Within r2SCAN meta-GGA, Ac2CuO4 (space group I4/mmm) is found to have a shear modulus μ of 58 GPa and a modulus of elasticity of 151 GPa.

CsNa2TlHfO4 (space group Ima2) was studied in r2SCAN+rVV10, where its shear modulus μ equals 13 GPa and its modulus of elasticity equals 33 GPa.

Ni4Pd2In2N (space group P4/mmm) was studied in r2SCAN meta-GGA, where its shear modulus μ equals 58 GPa and its modulus of elasticity equals 157 GPa.

MnFeCoSb (space group P21/m) was studied in r2SCAN meta-GGA, where its shear modulus μ equals 38 GPa and its modulus of elasticity equals 101 GPa.

CdAl2SnAs4 (space group I-4) was studied in r2SCAN+rVV10, where its shear modulus μ equals 34 GPa and its modulus of elasticity equals 88 GPa.

Within r2SCAN+rVV10, Ag2Te (space group Fd-3m) is found to have a shear modulus μ of 4 GPa and a modulus of elasticity of 12 GPa.

Within r2SCAN+rVV10, Cu3Mg2SbO6 (space group C2/m) is found to have a shear modulus μ of 55 GPa and a modulus of elasticity of 144 GPa.

Ni8Cu3Ga4Sn2Ge2 (space group R-3m) was studied in r2SCAN meta-GGA, where its shear modulus μ equals 53 GPa and its modulus of elasticity equals 141 GPa.

Within r2SCAN meta-GGA, SiB3O6 (space group Pa-3) is found to have a shear modulus μ of 5 GPa and a modulus of elasticity of 11 GPa.

LiCdAl3P4 (space group P-43m) was studied in r2SCAN meta-GGA, where its shear modulus μ equals 45 GPa and its modulus of elasticity equals 113 GPa.

Within r2SCAN meta-GGA, KAsF6 (space group R-3m) is found to have a shear modulus μ of 10 GPa and a modulus of elasticity of 26 GPa.

Sc2ReSi2 (space group Immm) was studied in r2SCAN meta-GGA, where its shear modulus μ equals 71 GPa and its modulus of elasticity equals 184 GPa.

La2TeO6 (space group P212121) was studied in r2SCAN meta-GGA, where its shear modulus μ equals 48 GPa and its modulus of elasticity equals 126 GPa.

Within r2SCAN+rVV10, CsScHf3N5 (space group R3m) is found to have a shear modulus μ of 105 GPa and a modulus of elasticity of 261 GPa.

Within r2SCAN meta-GGA, Sc3Mo2Si3 (space group P63/mcm) is found to have a shear modulus μ of 95 GPa and a modulus of elasticity of 235 GPa.

Y8ThC2N4F6 (space group Cm) was studied in r2SCAN meta-GGA, where its shear modulus μ equals 79 GPa and its modulus of elasticity equals 198 GPa.